DFT results

- SrNiSi<sub>3</sub> (strontium nickel silicide) [I4mm, tetragonal]: r2SCAN meta-GGA ρ<sub>a</sub>(300 K) 17 micro-ohm cm, electrical resistivity along the c axis at 300 K 32 micro-ohm cm